MoNi, (001) film, about 11 Å thick ({001} on the underlying tetragonal axes), with W for the outermost Mo / WC / density of states within about 0.2 eV of the Fermi level: 1.539 states/eV per atom / largest spin moment on one atom: 0.000 μB
GdN₂Y (P4/mmm, tetragonal), (110) facet, thickness t = 9.8 Å / LDA / density of states within about 0.2 eV of the Fermi level: 0.017 states/eV per atom / largest spin moment on one atom: 6.891 μB
epsilon-Ag₃Sn (Pmmn, orthorhombic) / WC / density of states within about 0.2 eV of the Fermi level: 0.290 states/eV per atom
NiPtV (Imm2, orthorhombic), (110) facet, thickness t = 8.7 Å / PBE / density of states within about 0.2 eV of the Fermi level: 1.178 states/eV per atom
HfSeTe (P3m1, trigonal), 2D sheet, 4 layers thick / r2SCAN / density of states within about 0.2 eV of the Fermi level: 0.139 states/eV per atom
CuO₂Sn (P4mm, tetragonal), 2D sheet, 3 layers thick / PBE+D3(BJ) (remark: doubtful) / density of states within about 0.2 eV of the Fermi level: 0.362 states/eV per atom
nickel monosilicide (NiSi), (001)-cut slab, thickness ~11 Å, Pd replacing the outermost Ni atoms / PBEsol / density of states within about 0.2 eV of the Fermi level: 0.321 states/eV per atom
rutile vanadium(IV) oxide, (100) facet, thickness t = 11.4 Å / LDA (remark: doubtful) / density of states within about 0.2 eV of the Fermi level: 0.670 states/eV per atom